First-principles data

InMe3 adsorbed on GaAs(110), with one OH on each top Ga and one H on each top As, adsorbed without dissociation, 0.74/nm² by r2SCAN+rVV10 (remark: the surface is metastable, as it has a lower form; at best metastable, as a reacted form is lower in r2SCAN+rVV10) -> shortest bond length between an In atom of the adsorbate and an O atom of the surface 2.31 Å, largest change in d(In–C) from the free to the adsorbed molecule 0.029 Å